## orthorhombic IrRu3 (Pmmm, No. 47)
r²SCAN results
heat of formation: 0.03 eV/atom

## hexagonal CaYPd4Ga2 (P-6m2, No. 187)
HSE results
remark: doubtful: it includes the strain energy of another functional's geometry
heat of formation: -0.96 eV/atom